Within r²SCAN, tetragonal Na5InO4 (P-4m2) is found to have a volume of 15.3 Å^3/atom.
orthorhombic AgScTiSe4 (Imma) was studied in r2SCAN+rVV10, where its E_form equals -1.26 eV per atom.
Zr2Zn3Al3 (Im-3m) was studied in r²SCAN, where its E_form equals -0.49 eV per atom.
Within r²SCAN, orthorhombic KAlO2 (Pna21) is found to have a volumetric mass density of 2.80 g/cm3, a ΔE vs. competing phases of 6 meV per atom and a cohesive energy per atom of 5.34 eV per atom.
tetragonal Fr2GeRnF6 (I4/mmm) was studied in r2SCAN+rVV10, where its magnetic moment equals 0.00 μB/atom.
tetragonal K2CaSiO4 (I-4) was studied in r²SCAN, where its magnetic moment equals 0.00 μB/atom.
Ba2EuNiTa2O9 (P-3m1) was studied in r2SCANh, where its E_form equals -3.09 eV per atom.
Within r2SCAN+rVV10, trigonal Mg2MnPCl3 (P3m1) is found to have a volume of 20.8 Å^3/atom.
tetragonal CrSiO4 (I41md) was studied in r2SCAN+U, where its E_form equals -2.49 eV per atom.
Within r2SCAN+rVV10, tetragonal Ta3MoSe2 (P4mm) is found to have a magnetic moment of 0.00 μB/atom.
orthorhombic CrRuOs (Ama2) was studied in r²SCAN, where its E_form equals 0.12 eV per atom.
Within DD-r2SCANH, cubic Na2Be2O3 (I213) is found to have an Eg^dir − Eg (DD-r2SCANH) of 0.09 eV.